Calculated properties

InAl3Sb2P2 [P3m1], +1.5% uniaxial strain along [1-100], other dimensions held / PET-MAD-S 1.6 (machine-learned potential) / E_strain: 1.824 meV/atom / σ (uniaxial, tension positive): 1.498 GPa
Zn4BeSeTe4 [#44], ε_biax = +1.5% in the (001) plane / PBEsol / E_strain: 2.574 meV/atom / avg. in-plane stress (+ = tension): 1.061 GPa
Cs2HfCl4Br2 [C2/m], +2% biaxial strain in the (100) plane / PET-OMAD-S (machine-learned potential) / E_strain: 1.454 meV/atom / avg. in-plane stress (+ = tension): 0.314 GPa
AlB3P4 [#8], ε_biax = -0.8% in the (010) plane / CHGNet 0.3.0 (machine-learned potential) / E_strain: 1.020 meV/atom / avg. in-plane stress (+ = tension): -1.371 GPa
IrNaCs2Cl6 [#225], uniaxial strain ε = +0.8% along [110] / r2SCAN+D3(BJ) / E_strain: 0.202 meV/atom / σ (uniaxial, tension positive): 0.298 GPa
Ag2PtNiO4 [#10], uniaxial strain ε = +3% along [010] / PET-OMat-S (machine-learned potential) / E_strain: 5.745 meV/atom / σ (uniaxial, tension positive): 4.414 GPa
AgAlO2 [P63/mmc], +3% uniaxial strain along [0001] / r2SCAN / E_strain: 14.08 meV/atom / σ (uniaxial, tension positive): 13.23 GPa
Pd2ZrO6 [#162], +1% strain along [1-100], no Poisson relaxation / r2SCAN / E_strain: 1.241 meV/atom / σ (uniaxial, tension positive): 3.497 GPa
fluorite-type CoSi2 [Fm-3m], -3% uniaxial strain along [111] / CHGNet 0.3.0 (machine-learned potential) / E_strain: 3.015 meV/atom / σ (uniaxial, tension positive): -2.992 GPa
Zn2Cd4SeTe5 [P3m1], +3% biaxial strain in the (0001) plane, other dimensions held / PBEsol / E_strain: 16.66 meV/atom / avg. in-plane stress (+ = tension): 2.686 GPa
BiNi6V [#123], under biaxial strain of -3% in the (001) plane, other dimensions fixed / SevenNet-0 (machine-learned potential) / E_strain: 28.76 meV/atom / avg. in-plane stress (+ = tension): -13.69 GPa
ZnMgLi2N2 [#160], applied [11-20]–[1-100] shear of +4.5% / PBEsol / E_strain: 5.423 meV/atom / stress in shear: 3.913 GPa